{"compound": "Mg7Cu8CdP8", "space_group": "P-4m2", "method": "the study of doping limits (r2SCAN, against HSE06's band edges)", "n-type pinning energy below the CBM [eV]": 1.06, "p-type doping limit relative to the valence band maximum [eV]": 0.30}
{"compound": "K2MnRhH6", "space_group": "Fm-3m, No. 225", "method": "r2SCAN", "modulus of rigidity (G) [GPa]": 33, "elastic modulus (E) [GPa]": 80}
{"compound": "(2 1 1) HfV26 surface", "space_group": "Im-3m, No. 229", "method": "r2SCAN", "work function φ [eV]": 3.96}
{"compound": "Sr7Mg2Sb2Te6", "space_group": "P-3m1", "method": "r2SCAN+rVV10", "bulk modulus [GPa]": 38}
{"compound": "Ba16OsW7O40", "space_group": "Cm, No. 8", "method": "r2SCAN", "density ρ [g/cm^3]": 7.31, "decomposition energy (negative if stable) [meV per atom]": 0, "cohesive energy [eV/atom]": 6.15}
{"compound": "BaPoO3", "space_group": "Pnma, No. 62", "method": "r2SCAN", "bulk modulus [GPa]": 124}
{"compound": "Sr3CoNbO7", "space_group": "Aea2, No. 41", "method": "HSE06 (on a learned potential's structures, which DFT didn't relax again where its forces were small, with any size correction from that potential's own relaxations, and in HSE06's lattice)", "remark": "here with no correction for the supercell's size", "activation energy for oxygen migration by the vacancy mechanism along the most favourable path, calculated with HSE06 [eV]": 0.65}
{"compound": "Bi12RhTa2ReO28", "space_group": "P1, No. 1", "method": "HSE06", "enthalpy of formation [eV/atom]": -1.45}
{"compound": "FeWN2", "space_group": "P63mc", "method": "r2SCAN", "modulus of rigidity (G) [GPa]": 109, "elastic modulus (E) [GPa]": 289}
{"compound": "Ni2BiSb", "space_group": "P-6m2, No. 187", "method": "r2SCAN", "enthalpy of formation [eV/atom]": -0.11}
{"compound": "C7N2S2F5", "space_group": "C2/c, No. 15", "method": "an optimally tuned hybrid", "calculated energy band gap [eV]": 2.90}
{"compound": "(2 3 1) tetragonal AgO surface", "method": "r2SCAN", "remark": "may be polar", "specific surface energy [J/m2]": 0.92}
{"compound": "(0 0 1) FePd3Pb surface", "space_group": "I4/mmm, No. 139", "method": "r2SCAN", "specific surface energy [J/m2]": 0.57}
{"compound": "Rb6BaBi4Zr4O18", "space_group": "P2/m, No. 10", "method": "r2SCAN", "enthalpy of formation [eV/atom]": -2.39}
{"compound": "(0 1 3) Sc3CoSb2 surface", "space_group": "Pnma, No. 62", "method": "r2SCAN", "specific surface energy [J/m2]": 1.02}
{"compound": "(10-17) Zr2C surface", "space_group": "R-3m, No. 166", "method": "r2SCAN+rVV10", "work function φ [eV]": 3.44}
{"compound": "Zn2GaPN4", "space_group": "I-4, No. 82", "method": "HSE06", "calculated energy band gap [eV]": 3.86}
{"compound": "RuIr3Ga4", "space_group": "Im-3m", "method": "r2SCAN", "bulk modulus [GPa]": 245}
{"compound": "Ir28Zn28B", "space_group": "P3", "system": "(0001) surface", "method": "RPBE", "RPBE molecular adsorption energy of H2O [eV]": -0.49}
{"compound": "Mg7Zn5O12", "space_group": "P4/mmm, No. 123", "method": "HSE06", "HSE06 conduction-band effective mass in the light-mass direction [m_0]": 0.29, "maximum eigenvalue of the electron effective mass tensor at the HSE06 level [m_0]": 0.31, "minimum vertical separation between the two lowest conduction bands near the CBM (HSE06) [eV]": 1.64, "assured conduction-band density of states effective mass at the HSE06 level [m_0]": 0.29, "minimum vertical separation between the two lowest conduction bands near the CBM (HSE06, up to 5 eV) [eV]": 1.64}
{"compound": "AuSn2Se4", "space_group": "R-3m, No. 166", "method": "r2SCAN+rVV10", "V/N [A^3/atom]": 24.1}
{"compound": "MnAuTe4", "space_group": "P21/c, No. 14", "method": "r2SCAN", "V/N [A^3/atom]": 27.5}
{"compound": "AlZr2O4(AsO4)", "space_group": "I-4, No. 82", "method": "HSE06", "calculated energy band gap [eV]": 5.45}
{"compound": "RbLi2Sc3O6", "space_group": "P-3m1", "method": "r2SCAN+rVV10", "V/N [A^3/atom]": 11.4}